vdW-DF3-opt1 gives AsCaMg₂P (P3m1, trigonal) a formation energy from the elements of -1.02 eV/atom.
r2SCAN+rVV10 predicts that CdPb₃SSe₃ (Imm2, orthorhombic) has a formation energy from the elements of -0.63 eV/atom.
r2SCAN+rVV10 gives K2PbCl6 (P-3m1) a formation energy from the elements of -1.55 eV/atom.
PET-MAD-S 1.6 (machine-learned potential) gives MoTa₅ (Cmmm, orthorhombic) a formation energy from the elements of -0.07 eV/atom.
LDA+SOC predicts that Al₃In₂IrSc₃ (P-62m, hexagonal) (remark: doubtful: it includes the strain energy of another functional's geometry) has a formation energy from the elements of -0.67 eV/atom.
DFT (PBEsol) gives AlB2-type B₂Mg (P6/mmm, hexagonal) a formation energy from the elements of -0.13 eV/atom. In the lab, B2Mg (P6/mmm) shows a formation enthalpy of -13.3 kcal/mol, or -0.192 eV/atom (298 K).
r2SCAN meta-GGA predicts that NbNiTa (Cmmm, orthorhombic) has a formation energy from the elements of -0.09 eV/atom.
HSE06+D3(BJ) gives PdPtS₈Sn₂ (P-1, triclinic) a formation energy from the elements of -0.53 eV/atom.
PET-OMAD-S (machine-learned potential) predicts that CGe₃Sn₂ (Cm, monoclinic) has a formation energy from the elements of 0.34 eV/atom.
BLYP predicts that B₂RhRu₂Y (Cmmm, orthorhombic) has a formation energy from the elements of -0.53 eV/atom.
DFT (PBEsol) predicts that Al₄CdSb₄Se (R3m, rhombohedral) has a formation energy from the elements of -0.22 eV/atom.
rev-vdW-DF2 gives NiRhRu (I4mm, tetragonal) a formation energy from the elements of 0.07 eV/atom.